Calculated properties

| compound | symmetry | system | method | remark | result |
|---|---|---|---|---|---|
| Te(NCO)2(g) dissociating to Te(NCO)(g) and NCO(g) | - | - | PBE0-D3(BJ)//ωB97X-D3(BJ) | not checked against measurements | 0 K bond dissociation energy 2.49 eV |
| two-atom system of uncharged As and La in free space | - | lowest electronic state found, interaction energy divided by the bare nuclear Coulomb repulsion | scalar-relativistic r2SCAN | not checked against measurements | screening function at an interatomic distance of 0.3 Å 0.120; screening function at an interatomic distance of 0.35 Å 0.0949; screening function at an interatomic distance of 0.4 Å 0.0745; screening function at an interatomic distance of 0.45 Å 0.0590; screening function at an interatomic distance of 0.5 Å 0.0478; screening function at an interatomic distance of 0.6 Å 0.0326 |
| the aqueous cleavage of the Si-O bond of Si(OCH3)2(CH=CH2)-OCH3 by OH⁻ | - | 3 further explicit waters, etchant at 1 mol/L, associative path | ωB97M-V/C-PCM//B3LYP-D4 | this method missed its lab check | largest free energy barrier at 25 °C measured from the reactants or any preceding minimum 74.2 kJ mol⁻¹; common logarithm of the transition-state theory (TST) rate per bond per second in 1 molar etchant at 25 °C -0.2 |
| gaseous MoCl(OH) | - | name: chloro(hydroxo)molybdenum | binary-encounter-Bethe (BEB) theory on Hartree-Fock orbitals with an ωB97M-V threshold | not checked against measurements; Hartree-Fock's electronic state may differ from DFT's | total electron ionization cross section at 70 eV 9.79 Å²; total electron ionization cross section at 100 eV 9.60 Å²; total electron ionization cross section at 200 eV 7.74 Å²; total electron ionization cross section at 500 eV 4.62 Å²; total electron ionization cross section at 1000 eV 2.82 Å² |
| NH-precovered Ru(0001) (7.9 NH per nm²) with adsorbed RuO4 | - | lateral cell area: 1.02 nm² | rev-vdW-DF2 | this method missed its lab check on clean surfaces; the layer rearranges into a higher form than its reference, and a lower one may exist; an adsorbed state may be short-lived | adsorbate binding energy (negative = attractive) -3.51 eV |
| the reaction CCO* → C2* + O* on Ir(111) | - | - | harmonic transition-state theory on rev-vdW-DF2 | this method missed its lab check on barriers | log10(k1/s⁻¹), forward step, T = 200 °C -20.6; log10(k1/s⁻¹), forward step, T = 300 °C -14.9; log10(k1/s⁻¹), forward step, T = 400 °C -10.9; log10(k_rev/s⁻¹) at 300 °C, per site at unit coverages -1.9 |
| amorphous SiO2 with 4.1 OH per 100 Å² of surface | - | reaction O-H* + TaCl5 → O-TaCl4* + HCl at a full inhibitor layer of (dimethylamino)trimethylsilane (bound by SiMe3(NMe2) + H* → SiC3H9* + C2H7N; 2.8 per nm²), less one molecule per cell,, in-plane cell area 1.45 nm², pressure of the gas 10 Pa | transition-state theory on r2SCAN+rVV10 | not checked against measurements; one patch of a glass that a learned potential made; the slab has a lower form; with estimated vibrations | log10 of the desorption rate constant of the gaseous product in s⁻¹ at 400 °C 11.5; lg of the reactive collision probability at the surface at 400 °C -4.4 |
| NiCuSb2 | P-3m1 | - | RPBE + Boltzmann transport | the same calculation in r2SCAN missed its lab check | electron mean free path λ along a at 295 K, from the ρλ product and the phonon-limited resistivity 11.3 nm; phonon-limited electron mean free path at 295 K along the c axis, calculated as ρλ divided by the phonon-limited resistivity 9.88 nm; current-weighted average electronic mean free path in the a direction at 295 K 12.0 nm; electron mean free path along [001], weighted by contribution to the current, at 295 K 11.1 nm |
| bare Al(111) surface | - | Cl atom (bonded to Al of the surface; Cl-surface Al 2.09 Å) of the adsorbed product of the step MoO2Cl* → MoO2* + Cl* (earlier: MoO2Cl2 dissociates at its bond to Cl), 0.91 nm⁻² coverage | RPBE ΔSCF on r2SCAN+rVV10 geometries | not checked against measurements; the product may have lower forms | Cl 2p3/2 binding energy plus the adsorbate-free surface's work function minus the 2p3/2 binding energy of Cl bonded to Mo in gaseous MoO2Cl2 -3.23 eV |
| trisilylamine adsorbed on fluorinated β-Ga2O3(010), with 2.9 terminal F and 8.7 bridging F per nm² | - | adsorbed without dissociation, 0.73/nm² | HSE06-D3//r2SCAN+rVV10 | not checked against measurements; the surface is metastable, as it has a lower form; at best metastable, as a reacted form is lower in r2SCAN+rVV10 | electronic adsorption energy ΔE_ads, exothermic negative -1.30 eV |
| the Si vacancy on Hf/Si-terminated C49 HfSi2(001) | - | ideal cut | r2SCAN | not checked against measurements; this ideal face wouldn't be stable in equilibrium | attempt frequency ν0 (Vineyard) across [100] 38 THz; ν_imag at the saddle point (magnitude), across [100] 2.5 THz |
| one Ag atom on a free-standing GaSe monolayer missing one Se atom from its upper face | - | adsorption geometry, approach from the underside | r2SCAN+rVV10 | - | atoms-in-molecules (AIM) charge on Ag 0.45 e; μ_Ag (Hirshfeld) 0.00 μB; N↑ − N↓ 1 μB; shortest Ag-Se distance 2.68 angstrom |
| aluminum interstitial in amorphous TaB2 | - | initially placed in the largest voids and relaxed, averaged over sites | r2SCAN | a learned potential made the glass | net atomic charge of Al from Bader analysis, saddle point of the easiest hop 2.01 e; atomic volume of Al from Bader analysis, saddle point of the easiest hop 5.4 Å^3; magnetic moment of Al at the saddle point of the lowest-barrier hop 0.0 μB; nearest-neighbour distance of Al at the saddle point of the lowest-barrier hop 2.03 angstrom |
| amorphous In-Ga-Zn oxide (In:Ga:Zn = 5:1:6) | - | In atom (bonded to 4 O at 1.98 to 2.22 Å), defect-free, quenched sample 3 | LAK on r2SCAN geometries | such values missed their lab check, which had only other elements; a learned potential made the glass | ¹¹⁵In C_Q -456 MHz |
| Mo(C6H6)2* dissociation into Mo(C6H6)* and C6H6* on Mo(110) | - | - | r2SCAN+rVV10//rev-vdW-DF2 | the same calculation in rev-vdW-DF2 missed its lab check; the path may rise further; only an estimate, as no saddle converged | activation energy from the adsorbed reactant 0.07 eV; transition-state level on the energy profile, with the gas-phase reactant as zero -2.21 eV |
| gaseous AlH2(vinyl) | - | name: dihydrido(vinyl)aluminium | ωB97M-V without VV10//ωB97X-D3(BJ) | - | dipole moment 0.82 D |